Simulation summary

Crystal	Space group	Case	Method	Remark	Substitution energy [eV]
TaW₃Mo₄	No. 47	Mo-site vanadium (next to 8 W), 1 in 16	SG4	doubtful: it includes the strain energy of another functional's geometry	-0.24